DFT results

compound  space group  functional  result
Ta2Ge  Pnma, orthorhombic  r2SCAN  unscreened Drude plasma energy 3.33 eV; minimum unscreened plasma energy over polarizations 2.69 eV; lowest bulk plasmon energy 20.75 eV; αs (opaque sample) 43 %; visible light transmission (VLT) through a 10 nm film 20 %; bandwidth of hyperbolic dispersion 0.00 eV
CaMg15  P-6m2, hexagonal  r2SCAN  unscreened Drude plasma energy 5.33 eV; minimum unscreened plasma energy over polarizations 4.49 eV; lowest bulk plasmon energy 10.67 eV; plasmonic FOM (−Re ε/Im ε) at 633 nm 3.3; αs (opaque sample) 11 %; visible light transmission (VLT) through a 10 nm film 29 %
Ba2NiSn6  P-3m1, trigonal  r2SCAN  unscreened Drude plasma energy 3.38 eV; minimum unscreened plasma energy over polarizations 3.28 eV; lowest bulk plasmon energy 11.58 eV; αs (opaque sample) 43 %; visible light transmission (VLT) through a 10 nm film 24 %; bandwidth of hyperbolic dispersion 0.00 eV
Zr3PdAl3Si2  P-62m  r2SCAN  unscreened Drude plasma energy 2.93 eV; minimum unscreened plasma energy over polarizations 2.57 eV; lowest bulk plasmon energy 17.26 eV; αs (opaque sample) 46 %; visible light transmission (VLT) through a 10 nm film 23 %; bandwidth of hyperbolic dispersion 0.00 eV
Sc3Cu2  P4/mbm, tetragonal  r2SCAN  unscreened Drude plasma energy 2.59 eV; minimum unscreened plasma energy over polarizations 2.30 eV; lowest bulk plasmon energy 13.03 eV; plasmonic FOM (−Re ε/Im ε) at 633 nm 0.73; αs (opaque sample) 39 %; visible light transmission (VLT) through a 10 nm film 46 %
YMg2Ag2Sn2  R-3m, rhombohedral  r2SCAN  unscreened Drude plasma energy 4.42 eV; lowest bulk plasmon energy 12.57 eV; αs (opaque sample) 48 %; visible light transmission (VLT) through a 10 nm film 20 %; bandwidth of hyperbolic dispersion 0.00 eV; average interband dielectric loss factor ε″ over the 800–2500 nm band 12
BaSrCa2Ni  P4/mmm  r2SCAN  unscreened Drude plasma energy 2.48 eV; lowest bulk plasmon energy 4.79 eV; photon-energy span of the clear window above the plasmon 0.00 eV; plasmonic FOM (−Re ε/Im ε) at 633 nm 0.42; αs (opaque sample) 45 %; visible light transmission (VLT) through a 10 nm film 42 %
La4ScTe5  R-3m, rhombohedral  r²SCAN+rVV10  unscreened Drude plasma energy 4.38 eV; minimum unscreened plasma energy over polarizations 4.28 eV; lowest bulk plasmon energy 13.87 eV; αs (opaque sample) 51 %; visible light transmission (VLT) through a 10 nm film 72 %; bandwidth of hyperbolic dispersion 0.00 eV
Pt8Cu2Sn  C2/m  r2SCAN  unscreened Drude plasma energy 3.39 eV; minimum unscreened plasma energy over polarizations 3.23 eV; plasmonic FOM (−Re ε/Im ε) at 633 nm 0.52; αs (opaque sample) 32 %; visible light transmission (VLT) through a 10 nm film 19 %; bandwidth of hyperbolic dispersion 0.00 eV
LaAu2Al3  P6/mmm  r2SCAN  unscreened Drude plasma energy 5.51 eV; minimum unscreened plasma energy over polarizations 5.25 eV; lowest bulk plasmon energy 12.85 eV; plasmonic FOM (−Re ε/Im ε) at 633 nm 0.10; αs (opaque sample) 36 %; visible light transmission (VLT) through a 10 nm film 19 %
CoNi2IrAl4  R-3m, rhombohedral  r2SCAN  unscreened Drude plasma energy 5.00 eV; minimum unscreened plasma energy over polarizations 4.74 eV; lowest bulk plasmon energy 20.32 eV; plasmonic FOM (−Re ε/Im ε) at 633 nm 0.22; αs (opaque sample) 42 %; visible light transmission (VLT) through a 10 nm film 37 %
Co2Al3Si  Fd-3m, cubic  r2SCAN  unscreened Drude plasma energy 2.05 eV; lowest bulk plasmon energy 20.34 eV; αs (opaque sample) 46 %; visible light transmission (VLT) through a 10 nm film 26 %; average interband dielectric loss factor ε″ over the 800–2500 nm band 44
ZrFeNiSi2  I-4m2, tetragonal  r2SCAN  unscreened Drude plasma energy 3.64 eV; lowest bulk plasmon energy 18.97 eV; αs (opaque sample) 46 %; visible light transmission (VLT) through a 10 nm film 30 %; average interband dielectric loss factor ε″ over the 800–2500 nm band 32
SrLaSn  P6_3/mmc, hexagonal  r2SCAN  unscreened Drude plasma energy 3.28 eV; minimum unscreened plasma energy over polarizations 2.67 eV; lowest bulk plasmon energy 8.95 eV; αs (opaque sample) 52 %; visible light transmission (VLT) through a 10 nm film 24 %; bandwidth of hyperbolic dispersion 0.00 eV
Ir3AuBi8  R-3, rhombohedral  r²SCAN+rVV10  unscreened Drude plasma energy 2.91 eV; minimum unscreened plasma energy over polarizations 2.83 eV; lowest bulk plasmon energy 15.75 eV; αs (opaque sample) 40 %; visible light transmission (VLT) through a 10 nm film 15 %; bandwidth of hyperbolic dispersion 0.00 eV
YNb2Ir2  I4/mmm  r2SCAN  unscreened Drude plasma energy 4.21 eV; minimum unscreened plasma energy over polarizations 3.85 eV; lowest bulk plasmon energy 14.67 eV; αs (opaque sample) 49 %; visible light transmission (VLT) through a 10 nm film 25 %; bandwidth of hyperbolic dispersion 0.00 eV
LaAg2SnGe  I4mm, tetragonal  r2SCAN  unscreened Drude plasma energy 4.03 eV; minimum unscreened plasma energy over polarizations 3.67 eV; lowest bulk plasmon energy 12.23 eV; interband absorption edge 0.33 eV; αs (opaque sample) 46 %; visible light transmission (VLT) through a 10 nm film 26 %
ScMgZn17  R3m, rhombohedral  r2SCAN  unscreened Drude plasma energy 4.26 eV; lowest bulk plasmon energy 12.37 eV; plasmonic FOM (−Re ε/Im ε) at 633 nm 0.11; αs (opaque sample) 28 %; visible light transmission (VLT) through a 10 nm film 10 %; bandwidth of hyperbolic dispersion 0.00 eV
La2Pd5Zn2  P4/mmm, tetragonal  r2SCAN  unscreened Drude plasma energy 4.34 eV; lowest bulk plasmon energy 10.80 eV; plasmonic FOM (−Re ε/Im ε) at 633 nm 0.06; αs (opaque sample) 44 %; visible light transmission (VLT) through a 10 nm film 32 %; bandwidth of hyperbolic dispersion 0.00 eV
GaRh2Se4  Fd-3m, cubic  r2SCAN  unscreened Drude plasma energy 1.62 eV; lowest bulk plasmon energy 19.57 eV; αs (opaque sample) 58 %; visible light transmission (VLT) through a 10 nm film 31 %; average interband dielectric loss factor ε″ over the 800–2500 nm band 13
V6WMo2  Fmmm, orthorhombic  r2SCAN  unscreened Drude plasma energy 6.92 eV; minimum unscreened plasma energy over polarizations 6.35 eV; lowest bulk plasmon energy 10.92 eV; plasmonic FOM (−Re ε/Im ε) at 633 nm 0.04; αs (opaque sample) 35 %; visible light transmission (VLT) through a 10 nm film 17 %
Ti3ZnC  C2/m  r2SCAN  unscreened Drude plasma energy 2.11 eV; minimum unscreened plasma energy over polarizations 1.79 eV; lowest bulk plasmon energy 16.42 eV; αs (opaque sample) 47 %; visible light transmission (VLT) through a 10 nm film 26 %; bandwidth of hyperbolic dispersion 0.00 eV
naldrettite (Pd2Sb)  -  r2SCAN  unscreened Drude plasma energy 3.15 eV; minimum unscreened plasma energy over polarizations 2.96 eV; lowest bulk plasmon energy 14.15 eV; plasmonic FOM (−Re ε/Im ε) at 633 nm 0.36; αs (opaque sample) 39 %; visible light transmission (VLT) through a 10 nm film 27 %
BaSrCuGe3  Fmmm, orthorhombic  r2SCAN  unscreened Drude plasma energy 1.66 eV; minimum unscreened plasma energy over polarizations 1.27 eV; lowest bulk plasmon energy 11.86 eV; αs (opaque sample) 57 %; visible light transmission (VLT) through a 10 nm film 30 %; bandwidth of hyperbolic dispersion 0.00 eV
rutile TaO2  P4_2/mnm, tetragonal  r2SCAN  unscreened Drude plasma energy 4.97 eV; minimum unscreened plasma energy over polarizations 2.98 eV; lowest bulk plasmon energy 3.44 eV; photon-energy span of the clear window above the plasmon 0.94 eV; plasmonic FOM (−Re ε/Im ε) at 633 nm 1.1; αs (opaque sample) 53 %
NiRuGe4  I4/mcm, tetragonal  r2SCAN  unscreened Drude plasma energy 4.43 eV; minimum unscreened plasma energy over polarizations 3.78 eV; lowest bulk plasmon energy 18.74 eV; αs (opaque sample) 45 %; visible light transmission (VLT) through a 10 nm film 29 %; bandwidth of hyperbolic dispersion 0.00 eV
Ag9In2Sn  P4/mmm, tetragonal  r2SCAN  unscreened Drude plasma energy 7.62 eV; minimum unscreened plasma energy over polarizations 7.23 eV; plasmonic FOM (−Re ε/Im ε) at 633 nm 3.2; αs (opaque sample) 17 %; visible light transmission (VLT) through a 10 nm film 41 %; bandwidth of hyperbolic dispersion 0.00 eV
LaPt2GaAl  I-4m2, tetragonal  r2SCAN  unscreened Drude plasma energy 5.69 eV; minimum unscreened plasma energy over polarizations 3.83 eV; lowest bulk plasmon energy 13.54 eV; plasmonic FOM (−Re ε/Im ε) at 633 nm 0.94; αs (opaque sample) 35 %; visible light transmission (VLT) through a 10 nm film 44 %
Mg5Ga5Al2  C2/m, monoclinic  r2SCAN  unscreened Drude plasma energy 6.43 eV; minimum unscreened plasma energy over polarizations 6.23 eV; lowest bulk plasmon energy 13.40 eV; plasmonic FOM (−Re ε/Im ε) at 633 nm 0.88; αs (opaque sample) 20 %; visible light transmission (VLT) through a 10 nm film 12 %
CoNi  R-3m, rhombohedral  r2SCAN  unscreened Drude plasma energy 7.56 eV; minimum unscreened plasma energy over polarizations 6.85 eV; lowest bulk plasmon energy 11.89 eV; plasmonic FOM (−Re ε/Im ε) at 633 nm 0.49; αs (opaque sample) 28 %; visible light transmission (VLT) through a 10 nm film 19 %
Th2Ga  I4/mcm, tetragonal  r2SCAN  unscreened Drude plasma energy 4.07 eV; minimum unscreened plasma energy over polarizations 3.80 eV; lowest bulk plasmon energy 13.76 eV; plasmonic FOM (−Re ε/Im ε) at 633 nm 0.54; αs (opaque sample) 27 %; visible light transmission (VLT) through a 10 nm film 15 %
TbNiGa2  Cmcm, orthorhombic  r2SCAN  unscreened Drude plasma energy 4.00 eV; minimum unscreened plasma energy over polarizations 3.15 eV; lowest bulk plasmon energy 14.43 eV; plasmonic FOM (−Re ε/Im ε) at 633 nm 0.30; αs (opaque sample) 44 %; visible light transmission (VLT) through a 10 nm film 27 %